DFT results

| Formula | Space group | Theory | ΔEf [eV atom⁻¹] |
|---|---|---|---|
| SrY3Zn2Si2Sb2 | R-3m, No. 166 | r2SCAN meta-GGA | -0.9 |
| NiZnAl2 | Fm-3m, No. 225 | r2SCAN meta-GGA | -0.2 |